Calculations on rosiaite-type calcium metaantimonate with GGA-PBE yield a hole mass (harmonic mean over directions) of 3.296 m_e.
With GGA-PBE, we obtain for the titanium platinum nickel germanide Ti₃Pt₂NiGe₃ (I4̄m2, No. 119) a hole mass (harmonic mean over directions) of 0.741 m_e.
With GGA-PBEsol, we obtain for Ca1 O24 P6 Ti4 (R3̄, No. 148) (+1.5% uniaxial strain along [0001]) (remark: doubtful) a hole mass (harmonic mean over directions) of 6.088 m_e.
With GGA-PBE, we obtain for Ge1 N2 O1 Si1 (Cc, No. 9) (-3% biaxial strain in the (001) plane) a hole mass (harmonic mean over directions) of 2.442 m_e and a mean in-plane stress, positive in tension of -7.019 GPa.
With GGA-PBEsol, we obtain for α-quartz GeO2 (P3221) (+1% biaxial strain in the (0001) plane) (remark: doubtful) a hole mass (harmonic mean over directions) of 4.380 m_e.
With GGA-PBE, we obtain for La1 N1 O2 Zr1 (Pmma, No. 51) (remark: doubtful) a hole mass (harmonic mean over directions) of 0.637 m_e.
With GGA-PBEsol, we obtain for Ge3 O8 Sn1 (Cmmm, No. 65) (-1.5% uniaxial strain along [001]) a hole mass (harmonic mean over directions) of 1.418 m_e.
Calculations on the calcium magnesium zinc nitride CaMgZnN₂ (P2/c, No. 13) with r²SCAN yield a hole mass (harmonic mean over directions) of 0.448 m_e.
With LDA, we obtain for Al1 As2 Ga1 In2 P2 (Pmm2, No. 25) (+1.5% shear strain between [100] and [010]) a hole mass (harmonic mean over directions) of 0.139 m_e, an energy relative to the unstrained cell of 0.420 meV/atom and a shear stress of 0.380 GPa.
Calculations on the cesium rubidium silver iodide CsRbAg₄I₆ (Amm2, No. 38) (+2.4% uniaxial strain along [010]) with GGA-PBEsol (remark: doubtful) yield a hole mass (harmonic mean over directions) of 0.878 m_e.
Calculations on the strontium calcium titanium oxide SrCaTi₂O₆ (I4̄2m, No. 121) (-1.5% biaxial strain in the (001) plane) with GGA-PBE (remark: doubtful) yield a hole mass (harmonic mean over directions) of 1.232 m_e.
With LDA, we obtain for wurtzite boron monophosphide (P6₃mc, No. 186) (+1% biaxial strain in the (0001) plane) a hole mass (harmonic mean over directions) of 0.372 m_e, an energy relative to the unstrained cell of 3.356 meV/atom and a mean in-plane stress, positive in tension of 4.663 GPa.
With GGA-PBEsol, we obtain for Zr2GeSiO8 (P-4m2) (+1.5% biaxial strain in the (100) plane) (remark: doubtful) a hole mass (harmonic mean over directions) of 2.442 m_e.
Calculations on the hafnium titanium oxide HfTi₃O₈ (Cm, No. 8) (+1.2% biaxial strain in the (001) plane) with GFN1-xTB (tight binding) (remark: doubtful) yield a hole mass (harmonic mean over directions) of 3.349 m_e, an energy relative to the unstrained cell of 2.478 meV/atom and a mean in-plane stress, positive in tension of 2.889 GPa.
With PBE+D3, we obtain for Zn8S7Se (P3m1) a hole mass (harmonic mean over directions) of 0.434 m_e.
Calculations on the magnesium zinc scandium oxide MgZnSc₄O₈ (F4̄3m, No. 216) (+1.2% uniaxial strain along [001]) with GLLB-SC (remark: doubtful) yield a hole mass (harmonic mean over directions) of 1.283 m_e.